Computed values

formula & case & functional & remark & initial-state O 1s binding-energy shift (relative to its element's mean in the defect-free film) [eV] & initial-state O 1s binding-energy shift (relative to the same atom without the defect) [eV] \\
\hline
a-Ga-Zn-O (cation ratio Ga:Zn = 1:5) & O atom (bonded to 3 Zn; to 4 Zn without the defect; 3.16 Å from the defect) at interstitial H (charge -1; as a hydroxyl; nearest metals Zn at 2.4 Å, Zn at 2.5 Å, Zn at 2.5 Å, Zn at 2.6 Å and Ga at 2.8 Å) & r2SCAN meta-GGA & not checked against measurements; a learned potential made the glass; metals trap two of the electrons, and in HSE06 such forms are almost never as stable as charge +1; includes a lasting rearrangement of the glass; without the cell's charged background, about 0.2 eV higher per unit of positive charge; with the core hole its sign may differ & -0.98 & -0.53 \\
amorphous indium gallium zinc oxide with an atomic ratio of In:Ga:Zn = 3:2:1 & O atom (neighbours Ga at 1.88 Å (which has 4 O), Zn at 1.95 Å (4 O), In at 2.24 Å (5 O); 3.81 Å from the defect) at an O vacancy holding one H (charge -1; as H on metal; the missing O was bonded to 4 In; nearest metals In at 1.9 Å, In at 2.1 Å, In at 2.4 Å, In at 2.9 Å and Ga at 3.5 Å) & r2SCAN meta-GGA & not checked against measurements; a learned potential made the glass; it may ionize in a larger cell; metals trap two of the electrons, and in HSE06 such forms are almost never as stable as charge +1; without the cell's charged background, about 0.2 eV higher per unit of positive charge; with the core hole its sign may differ & -0.17 & -0.52 \\
amorphous indium gallium zinc oxide with an atomic ratio of In:Ga:Zn = 1:4:1 & O atom (bonded to 1 In, 1 Ga and 1 Zn; 2.78 Å from the defect) at interstitial H (charge -1; as H on metal; nearest metals Ga at 1.8 Å, In at 1.9 Å, Ga at 2.8 Å, Ga at 3.0 Å and Zn at 3.2 Å) & r2SCAN meta-GGA & not checked against measurements; a learned potential made the glass; usually not the lowest form at this charge; without the cell's charged background, about 0.2 eV higher per unit of positive charge; with the core hole its sign may differ & -0.34 & 0.08 \\
amorphous In-Ga-Zn oxide (In:Ga:Zn = 1:3:6) & O atom (neighbours Ga at 1.91 Å (which has 4 O), Zn at 1.92 Å (3 O), Zn at 2.07 Å (4 O), Zn at 2.39 Å (5 O); 2.42 Å from the defect) at an O vacancy holding one H (charge +1; as H on metal; the missing O was bonded to 1 Ga and 3 Zn; nearest metals Ga at 1.7 Å, Zn at 2.0 Å, Zn at 2.1 Å, Zn at 2.6 Å and Zn at 3.4 Å) & r2SCAN meta-GGA & not checked against measurements; a learned potential made the glass; without the cell's charged background, about 0.2 eV higher per unit of positive charge; with the core hole its sign may differ & 0.27 & 0.61 \\
a-In-Ga-O (cation ratio In:Ga = 2:1) & O atom (bonded to 1 In and 3 Ga; to 1 In and 2 Ga without the defect; 3.77 Å from the defect) at an O vacancy (charge +2; the missing O was bonded to 2 In and 2 Ga; nearest metals In at 1.8 Å, Ga at 2.1 Å, In at 2.2 Å, Ga at 2.6 Å and Ga at 3.4 Å) & r2SCAN meta-GGA & not checked against measurements; a learned potential made the glass; includes a lasting rearrangement of the glass; without the cell's charged background, about 0.2 eV higher per unit of positive charge; with the core hole its sign may differ & 0.08 & 0.46 \\
amorphous indium gallium zinc oxide with an atomic ratio of In:Ga:Zn = 1:1:4 & O atom (neighbours Zn at 1.88 Å (which has 4 O), Zn at 2.01 Å (4 O), In at 2.17 Å (4 O), In at 2.38 Å (4 O); 2.62 Å from the defect) at an O vacancy holding one H (charge -1; as H on metal; the missing O was bonded to 1 In, 1 Ga and 2 Zn; nearest metals Ga at 1.9 Å, Zn at 2.1 Å, In at 2.4 Å, Zn at 2.6 Å and In at 3.3 Å) & r2SCAN meta-GGA & not checked against measurements; a learned potential made the glass; it may ionize in a larger cell; metals trap two of the electrons, and in HSE06 such forms are almost never as stable as charge +1; without the cell's charged background, about 0.2 eV higher per unit of positive charge; with the core hole its sign may differ & 0.02 & -0.78 \\
amorphous indium gallium zinc oxide with an atomic ratio of In:Ga:Zn = 1:1:2 & O atom (bonded to 1 In and 3 Zn; 3.06 Å from the defect) at interstitial H (charge -1; as H on metal; nearest metals Zn at 1.7 Å, Zn at 1.8 Å, Zn at 2.8 Å, Zn at 3.0 Å and In at 3.0 Å) & r2SCAN meta-GGA & not checked against measurements; a learned potential made the glass; usually not the lowest form at this charge; without the cell's charged background, about 0.2 eV higher per unit of positive charge; with the core hole its sign may differ & -0.35 & -0.23 \\
a-InGaZnO$_{4}$ model prepared by cooling at 3 K/ps & O atom (bonded to 2 In and 2 Zn; 3.55 Å from the defect) at interstitial H (charge +1; as a hydroxyl; nearest metals Ga at 2.4 Å, Zn at 2.5 Å, In at 2.6 Å, In at 3.1 Å and Zn at 3.1 Å) & r2SCAN meta-GGA & not checked against measurements; a learned potential made the glass; without the cell's charged background, about 0.2 eV higher per unit of positive charge; with the core hole its sign may differ & 0.31 & 0.04 \\
amorphous indium gallium zinc oxide with an atomic ratio of In:Ga:Zn = 2:3:1 & O atom (bonded to 2 Ga and 1 Zn; 3.31 Å from the defect) at an O vacancy (charge +2; the missing O was bonded to 2 Ga and 1 Zn; nearest metals Zn at 2.2 Å, In at 2.5 Å, Ga at 2.7 Å, Ga at 3.0 Å and Zn at 3.2 Å) & r2SCAN meta-GGA & not checked against measurements; a learned potential made the glass; without the cell's charged background, about 0.2 eV higher per unit of positive charge; with the core hole its sign may differ & 0.28 & 0.43 \\
a-In-Ga-O (cation ratio In:Ga = 1:1) & O atom (neighbours Ga at 1.83 Å (which has 4 O), Ga at 1.94 Å (4 O), In at 2.08 Å (5 O); 2.47 Å from the defect) at interstitial H (charge -1; as H on metal; nearest metals Ga at 1.6 Å, In at 2.0 Å, Ga at 2.7 Å, In at 2.7 Å and Ga at 3.3 Å) & r2SCAN meta-GGA & not checked against measurements; a learned potential made the glass; usually not the lowest form at this charge; without the cell's charged background, about 0.2 eV higher per unit of positive charge; with the core hole its sign may differ & -0.18 & -0.55 \\
amorphous indium gallium zinc oxide with an atomic ratio of In:Ga:Zn = 4:2:3 & O atom (bonded to 4 Ga; to 3 Ga without the defect; 3.86 Å from the defect) at an O vacancy with one H 2.8 Å away (charge -1; as H on metal; the missing O was bonded to 3 In; the metals nearest to the vacant site are In at 1.9 Å, In at 2.0 Å, In at 2.5 Å, In at 3.1 Å and In at 3.2 Å) & r2SCAN meta-GGA & not checked against measurements; a learned potential made the glass; metals trap two of the electrons, and in HSE06 such forms are almost never as stable as charge +1; without the cell's charged background, about 0.2 eV higher per unit of positive charge; with the core hole its sign may differ & -0.41 & -0.28 \\
amorphous In-Ga oxide (In:Ga = 3:1) & O atom (bonded to 2 In and 2 Ga; 3.24 Å from the defect) at an O vacancy holding one H (charge +1; as H on metal; the missing O was bonded to 3 In and 1 Ga; nearest metals In at 2.1 Å, Ga at 2.2 Å, In at 2.2 Å, In at 2.5 Å and In at 3.4 Å) & r2SCAN meta-GGA & not checked against measurements; a learned potential made the glass; without the cell's charged background, about 0.2 eV higher per unit of positive charge; with the core hole its sign may differ & -0.18 & 0.21 \\
amorphous indium gallium zinc oxide with an atomic ratio of In:Ga:Zn = 2:1:1 & O atom (bonded to 1 In and 2 Ga; 2.72 Å from the defect) at interstitial H (charge -1; as H on metal; nearest metals Ga at 1.6 Å, In at 2.6 Å, Ga at 2.7 Å, Zn at 2.7 Å and Ga at 2.8 Å) & r2SCAN meta-GGA & not checked against measurements; a learned potential made the glass; usually not the lowest form at this charge; without the cell's charged background, about 0.2 eV higher per unit of positive charge; with the core hole its sign may differ & -0.15 & -0.11 \\
a-In-Ga-O (cation ratio In:Ga = 1:2) & O atom (bonded to 3 Ga; 2.89 Å from the defect) at an O vacancy holding one H (charge -1; as H on metal; the missing O was bonded to 3 Ga; nearest metals Ga at 1.9 Å, Ga at 2.1 Å, Ga at 2.4 Å, Ga at 2.7 Å and Ga at 3.4 Å) & r2SCAN meta-GGA & not checked against measurements; a learned potential made the glass; it may ionize in a larger cell; metals trap two of the electrons, and in HSE06 such forms are almost never as stable as charge +1; without the cell's charged background, about 0.2 eV higher per unit of positive charge; with the core hole its sign may differ & 0.27 & 0.17 \\
amorphous In-Zn oxide (In:Zn = 1:2) & O atom (neighbours Zn at 1.93 Å (which has 4 O), Zn at 1.96 Å (4 O), In at 2.16 Å (6 O), Zn at 2.28 Å (5 O); 3.98 Å from the defect) at an O vacancy (charge 0; the missing O was bonded to 1 In and 3 Zn; nearest metals Zn at 1.5 Å, Zn at 1.7 Å, Zn at 1.8 Å, In at 2.8 Å and In at 2.9 Å) & r2SCAN meta-GGA & not checked against measurements; a learned potential made the glass; with the core hole its sign may differ & -0.15 & -0.32 \\
amorphous In-Zn oxide (In:Zn = 5:1) & O atom (neighbours Zn at 2.11 Å (which has 5 O), Zn at 2.16 Å (4 O), In at 2.17 Å (5 O), In at 2.18 Å (3 O); 2.62 Å from the defect) at an O vacancy (charge 0; the missing O was bonded to 2 In and 1 Zn; nearest metals In at 1.2 Å, In at 2.1 Å, Zn at 2.2 Å, Zn at 3.1 Å and In at 3.4 Å) & r2SCAN meta-GGA & not checked against measurements; a learned potential made the glass; with the core hole its sign may differ & 0.09 & 0.41 \\